solid Al2(NiPr2)2H4, molecular crystal, space group C2/c, 2 formula units per primitive cell
functional: PBE0-D4//rev-vdW-DF2
remark: the same calculation in rev-vdW-DF2 missed its lab check on differences between like compounds; melting and decomposition are ignored; this method overstates metal-organics' vapor pressures, on average over tenfold; a very soft mode may overstate the entropy and pressure
base-10 logarithm of the vapor pressure in Pa at 25 °C: -0.9
base-10 logarithm of the vapor pressure in Pa at 125 °C: 3.4
base-10 logarithm of the vapor pressure in Pa at 175 °C: 4.9
base-10 logarithm of the vapor pressure in Pa at 225 °C: 6.0
T_sub at a vapor pressure of 1 Torr: 361 K

solid Si2H6O (SMILES [SiH3]O[SiH3]), molecular solid, SG P212121, 4 f.u./primitive cell
functional: r2SCAN+rVV10//rev-vdW-DF2
remark: the same calculation in rev-vdW-DF2 missed its lab check on differences between like compounds; melting and decomposition are ignored
base-10 logarithm of the vapor pressure in Pa at -150 °C: -3.0
base-10 logarithm of the vapor pressure in Pa at -100 °C: 2.1
base-10 logarithm of the vapor pressure in Pa at -50 °C: 4.9
base-10 logarithm of the vapor pressure in Pa at 25 °C: 7.2
T_sub at a vapor pressure of 1 Torr: 173 K

Ta4Cl16F4 (solid), molecular crystal, space group I-4, Z = 1 in the primitive cell
functional: PBE0-D4//rev-vdW-DF2
remark: the same calculation in rev-vdW-DF2 missed its lab check on differences between like compounds; melting and decomposition are ignored
base-10 logarithm of the vapor pressure in Pa at 25 °C: 0.1
base-10 logarithm of the vapor pressure in Pa at 50 °C: 1.3
base-10 logarithm of the vapor pressure in Pa at 100 °C: 3.1
base-10 logarithm of the vapor pressure in Pa at 150 °C: 4.5
T_sub at a vapor pressure of 1 Torr: 345 K

solid Cu(hfac)2, molecular crystal, space group P-1, Z = 1 in the primitive cell
functional: r2SCAN-D4//rev-vdW-DF2
remark: the same calculation in rev-vdW-DF2 missed its lab check on differences between like compounds; melting and decomposition are ignored; this method overstates metal-organics' vapor pressures, on average over tenfold; a very soft mode may overstate the entropy and pressure
base-10 logarithm of the vapor pressure in Pa at 0 °C: -2.8
base-10 logarithm of the vapor pressure in Pa at 25 °C: -1.0
base-10 logarithm of the vapor pressure in Pa at 50 °C: 0.6
base-10 logarithm of the vapor pressure in Pa at 100 °C: 3.0
T_sub at a vapor pressure of 1 Torr: 353 K